Task: estimate the HSE06 on r2SCAN geometries result for an In atom (with a share of the trapped electrons; neighbours O at 2.21, 2.22, 2.22 and 2.29 Å; nearest metal Zn at 3.04 Å; 1.96 Å from the defect) at an O vacancy (charge 0; the missing O was bonded to 3 In; nearest metals In at 2.0 Å, In at 2.1 Å, In at 2.3 Å, In at 2.9 Å and Zn at 3.2 Å) in amorphous oxide with a metal composition of In:Ga:Zn = 10:1:1 (remark: such values missed their lab check, which had only other elements; a learned potential made the glass; it may ionize in a larger cell).
Answer: ¹¹⁵In NQCC (C_Q) 175 MHz and quadrupolar asymmetry parameter ηQ 0.78

Task: estimate the DFT (r2SCAN) result for an In atom (bonded to 6 O; 3.63 Å from the defect) at interstitial H (charge -1; as H on metal; nearest metals Ga at 1.6 Å, Ga at 2.1 Å, Zn at 2.9 Å, Ga at 3.2 Å and Ga at 3.2 Å) in amorphous oxide with a metal composition of In:Ga:Zn = 2:1:2 (remark: such values missed their lab check, which had only other elements; a learned potential made the glass; usually not the lowest form at this charge).
Answer: ¹¹⁵In NQCC (C_Q) -109 MHz and quadrupolar asymmetry parameter ηQ 0.74

Task: estimate the DFT (r2SCAN) result for an In atom (bonded to 5 O at 2.02 to 2.19 Å) in low-density a-InGaZnO4 (ρ = 5.24 g/cm³) (defect-free, quenched sample 8) (remark: such values missed their lab check, which had only other elements; a learned potential made the glass).
Answer: ¹¹⁵In NQCC (C_Q) -231 MHz and quadrupolar asymmetry parameter ηQ 0.19

Task: estimate the DFT (r2SCAN) result for an In atom (neighbours O at 2.14, 2.15, 2.17, 2.20 and 2.20 Å; nearest metal In at 3.12 Å; 2.14 Å from the defect) at an O vacancy (charge +2; the missing O was bonded to 3 In; nearest metals In at 2.1 Å, In at 2.5 Å, In at 3.3 Å, In at 3.4 Å and In at 3.5 Å) in a-In2O3 (remark: such values missed their lab check, which had only other elements; a learned potential made the glass; includes a lasting rearrangement of the glass; the sign means little, as η is near 1).
Answer: ¹¹⁵In NQCC (C_Q) 189 MHz and quadrupolar asymmetry parameter ηQ 0.96